* triclinic AlBe2F14H4InNNa2Tl3 (space group P1), gap: G0W0: G0W0 from r2SCAN calculated minimum direct G0W0 band gap without excitonic effects 7.03 eV
* orthorhombic BrCl2RbZn (space group Pnma), gap: G0W0: G0W0 from r2SCAN calculated minimum direct G0W0 band gap without excitonic effects 6.57 eV
* orthorhombic Cl3RbZn (space group Cmcm), gap: G0W0: G0W0 from r2SCAN calculated minimum direct G0W0 band gap without excitonic effects 7.44 eV
* Rb7Na3Er4GeF24 (space group R3), gap: G0W0: G0W0 from r2SCAN (remark: may be a smaller cell's indirect gap; 4f levels left out) calculated minimum direct G0W0 band gap without excitonic effects 8.99 eV
* triclinic BrF25GeIn4P4 (space group P1), gap: G0W0: G0W0 from r2SCAN calculated minimum direct G0W0 band gap without excitonic effects 7.63 eV
* orthorhombic CaNa2Nb4O8 (space group Cmce): G0W0 from r2SCAN calculated minimum direct G0W0 band gap without excitonic effects 2.30 eV
* rhombohedral BCaCl3F4Ge (space group R-3), gap: G0W0: G0W0 from r2SCAN calculated minimum direct G0W0 band gap without excitonic effects 6.80 eV
* orthorhombic MgNaScSe2Te (space group Imm2): G0W0 from r2SCAN calculated minimum direct G0W0 band gap without excitonic effects 2.12 eV
* cubic CaCl6Cs2Ge (space group Fm-3m), gap: G0W0: G0W0 from r2SCAN calculated minimum direct G0W0 band gap without excitonic effects 6.02 eV
* triclinic (C2H6)(CH4)(HCl)2(PClF2) (space group P1), gap: G0W0: G0W0 from r2SCAN calculated minimum direct G0W0 band gap without excitonic effects 9.57 eV
* cubic Al3O6Sr2 (space group I-43m), gap: G0W0: G0W0 from r2SCAN calculated minimum direct G0W0 band gap without excitonic effects 2.01 eV
* tetragonal GeO8Ti3 (space group P-4m2), gap: G0W0: G0W0 from r2SCAN calculated minimum direct G0W0 band gap without excitonic effects 4.39 eV
* rhombohedral Li2MgNb3O8Ta (space group R-3m), gap: G0W0: G0W0 from r2SCAN calculated minimum direct G0W0 band gap without excitonic effects 2.63 eV
* monoclinic MgNa2S4Zr (space group P2/m), gap: G0W0: G0W0 from r2SCAN calculated minimum direct G0W0 band gap without excitonic effects 2.56 eV
* rhombohedral Li2MgNb4O8 (space group R-3m), gap: G0W0: G0W0 from r2SCAN calculated minimum direct G0W0 band gap without excitonic effects 2.57 eV
* triclinic C2H6B2F2 (space group P-1), gap: G0W0: G0W0 from r2SCAN calculated minimum direct G0W0 band gap without excitonic effects 7.35 eV
* Na3TlF6 (space group P31c), gap: G0W0: G0W0 from r2SCAN calculated minimum direct G0W0 band gap without excitonic effects 7.53 eV